* tetragonal LaC2 (I4/mmm): PBEsol, quasi-harmonic to first order mean linear thermal expansivity at 300 K calculated with the PBEsol functional 9.3 10⁻⁶/K, DFT-PBEsol average linear TEC in the range 300–1000 K 10.2 10⁻⁶/K, average Grüneisen parameter at 300 K (PBEsol) 1.35, thermal pressure coefficient αK_T at 300 K (PBEsol) 2.67 MPa/K